First-principles data

compound	symmetry	case	functional	remark	result	observed
K2Hf2Se5	Cmc21	-	DFT (r2SCAN)	-	net magnetization 0.00 μB per atom	-
triclinic ordered Ti<sub>3</sub>Sn<sub>2</sub>W<sub>1.5</sub>Mo<sub>0.5</sub>O<sub>16</sub>	P1, No. 1	-	r2SCAN+rVV10	-	enthalpy of formation -2.60 eV atom⁻¹	-
cubic spinel zinc germanate	-	H interstitial	the study of a defect in DD-RSH-CAM (with r2SCAN's lattice and size correction)	-	DD-RSH-CAM defect formation energy of the +1 hydrogen interstitial at the valence band edge (relative to gaseous H<sub>2</sub>) -2.69 eV	-
In2(CN2)3	Im-3	-	DFT (r2SCAN)	-	volume per atom 12.5 Å^3/atom	-
tetragonal Ta<sub>9</sub>S<sub>5</sub>	P4/nmm, No. 129	-	DFT (r2SCAN)	-	modulus of elasticity in shear 53 GPa; elastic modulus 128 GPa	-
tetragonal Ca<sub>4</sub>SiTe<sub>2</sub>	I-42d, No. 122	-	G0W0 from r2SCAN (with r2SCAN's spin-orbit coupling added)	-	computed E<sub>g</sub>^dir (G0W0+SOC) 2.07 eV; computed difference between the direct and fundamental band gaps (G0W0+SOC) 0.26 eV	-
tetragonal NbIr (101) surface	P4/mmm, No. 123	-	DFT (PBEsol)	-	specific surface energy 2.55 J/m2	-
CaCuSF	P4/nmm	-	hybrid DFT (HSE06)	-	computed smallest direct gap 2.90 eV	-
cubic NiZnAs (100) surface	P-43m, No. 215	NM calculation	DFT (r2SCAN)	-	work function 4.54 eV	-
orthorhombic selenium dioxide	Ama2, No. 40	-	r2SCAN+rVV10	-	self-trapping energy of the hole polaron 0.51 eV; depth of the hole polaron level 1.61 eV	-
tetragonal BaAg<sub>2</sub>SiTe<sub>4</sub>	I-42m, No. 121	-	HSEsol	-	net magnetization 0.00 μB per atom	-
rhombohedral Sr<sub>3</sub>Zn<sub>2</sub>As<sub>2</sub>S<sub>2</sub>	R-3m, No. 166	neutral S vacancy defect, sulfur-rich environment	r2SCAN+rVV10	-	formation enthalpy 5.36 eV	-
rhombohedral gallium molybdate	R-3, No. 148	-	DFT (r2SCAN)	-	bulk modulus K 24 GPa	-
monoclinic Lu<sub>8</sub>O<sub>11</sub>	Cc, No. 9	-	DFT (PBEsol)	-	enthalpy of formation -3.46 eV atom⁻¹	-
LiAlSi2N4	Pbca	-	DFT (r2SCAN)	-	density 3.10 g/cm³; formation energy with respect to competing phases 101 meV atom⁻¹; cohesive energy of the solid 5.51 eV atom⁻¹	-
hexagonal lithium niobite	P-6m2, No. 187	-	DFT (r2SCAN)	-	modulus of elasticity in shear 94 GPa; elastic modulus 237 GPa	-
CoNiAlSi2	P3m1	(11-20) surface	DFT (r2SCAN)	on (11−20), next to Al, Co and Ni	adsorption energy ΔE<sub>ads</sub> of H<sub>2</sub> dissociated into neighboring fragments, calculated with r2SCAN -0.49 eV	-
trigonal Ru<sub>3</sub>GaGe<sub>2</sub> (11-20) surface	P-3m1, No. 164	-	the study of adsorption in the RPA (on RPBE's orbitals and structures)	-	energy of on-top CO relative to the most favourable alternative site in the random-phase approximation -0.51 eV	-
hexagonal CsTi<sub>3</sub>W<sub>4</sub>Si<sub>14</sub>N<sub>28</sub>	P-6, No. 174	-	DFT (r2SCAN)	-	bulk modulus K 78 GPa	-
CuBC4N4	P-43m	(110) surface	HSE06, as a correction to r2SCAN+rVV10	-	HSE06 depth of the valence band maximum below the vacuum level 8.23 eV; HSE06 electron affinity 3.39 eV	-
tetragonal Ba<sub>4</sub>LaS<sub>5</sub>	I4/m, No. 87	neutral S vacancy defect	r2SCAN+rVV10	-	change in total supercell magnetisation on introducing a vacancy 0.00 μ_B	-
tetragonal NdMgSi<sub>2</sub> (116) surface	I4<sub>1</sub>/amd, No. 141	-	DFT (r2SCAN)	-	work function 3.89 eV	-
Heusler Ni<sub>2</sub>TiGa	-	-	DFT (r2SCAN)	-	bulk modulus K 185 GPa	-
Os5B6	P63/mmc	-	DFT (r2SCAN)	-	enthalpy of formation -0.27 eV atom⁻¹	-
hexagonal Th<sub>5</sub>Si<sub>4</sub> (10-10) surface	P6/mmm, No. 191	-	DFT (r2SCAN)	-	specific surface energy 1.37 J/m2	-
monoclinic Hf<sub>2</sub>TaC<sub>3</sub>	C2/m, No. 12	-	DFT (r2SCAN)	-	bulk modulus K 278 GPa	-
tetragonal MnCo<sub>8</sub>	I4/mmm, No. 139	-	DFT (r2SCAN)	-	maximum local magnetic moment 3.47 μ_B; magnetisation μ<sub>0M</sub> 2.09 T; absolute value of the spin polarization at E<sub>F</sub> 52 %; magnetic energy difference ΔE = E<sub>other</sub> − E<sub>FM</sub> (lowest-energy other order) 89 meV per magnetic atom	-
Hf5In7Ga5Sn3	F222	-	DFT (LDA)	-	density 10.31 g/cm³; formation energy with respect to competing phases 61 meV atom⁻¹; density of states at the Fermi level 0.24 per eV per atom	-
orthorhombic Ti<sub>7</sub>N<sub>8</sub>	Fmm2, No. 42	-	DFT (r2SCAN)	-	enthalpy of formation -1.80 eV atom⁻¹	-
germanium (100) surface	-	-	DFT (r2SCAN)	-	ionization potential 4.83 eV	Ge (Fd-3m): ionisation energy = 4.8 eV (photoelectric threshold)
triclinic LiMn<sub>2</sub>(PO<sub>4</sub>)<sub>2</sub>·2H<sub>2</sub>O	P1, No. 1	-	r2SCAN+U	-	enthalpy of formation -2.02 eV atom⁻¹	-
orthorhombic Mg<sub>2</sub>AsN<sub>3</sub>	Cmc2<sub>1</sub>, No. 36	-	DFT (r2SCAN)	-	net magnetization 0.00 μB per atom	-